Calculated properties

1. L12 PuPt3: GGA-PBE ρ 19.12 g cm⁻³, E_hull (compound itself excluded from the hull) 2 meV atom⁻¹, cohesive energy (E_coh) 5.68 eV atom⁻¹, electronic DOS g(EF) 1.97 per eV per atom
2. tetragonal BaCuSeF (P4/nmm): r2SCAN meta-GGA formation energy from the elements -2.25 eV atom⁻¹
3. orthorhombic RbMn2ScTe4 (Cmme): r2SCAN+rVV10 theoretical bandgap 1.26 eV
4. monoclinic Cd4SiSe6 (Cc): r2SCANh theoretical direct band gap 1.89 eV, ρ 5.41 g cm⁻³, E_hull (compound itself excluded from the hull) -4 meV atom⁻¹ [measured: band gap = 1.74 eV (single crystal, direct, photocurrent quantum yield spectra), density = 5.5591 g/cm³ (α, monoclinic, X-ray density, X-ray diffraction)]
5. orthorhombic Na3La3SnGe2 (Pmc2_1): r2SCAN meta-GGA magnetic moment 0.00 μ_B/atom
6. cubic LiScPtZn (F-43m): r2SCAN meta-GGA magnetic moment 0.00 μ_B/atom
7. orthorhombic RbF·2H2O (Fmm2): r2SCAN meta-GGA volume per atom 11.1 Å³ per atom
8. tetragonal Mn2ZnP2 (P4_2/nmc): r2SCAN meta-GGA magnetic moment 0.00 μ_B/atom
9. TaVW2B6 (I41md): r2SCAN meta-GGA formation energy from the elements -0.57 eV atom⁻¹
10. orthorhombic Mg2VN3 (Cmc2_1): r2SCAN meta-GGA modulus of rigidity 58 GPa, Young's modulus (Y) 153 GPa
11. trigonal LuAgF4 (P3): HSE06 hybrid DFT volume per atom 12.8 Å³ per atom
12. triclinic LiCaC2N (P1): HSE06 hybrid DFT theoretical bandgap 3.34 eV